DFT results

[r2SCAN+rVV10] RuMnTe4 (space group P2/m): mean distance from the Ru site to its 6 nearest neighbours = 2.653 Å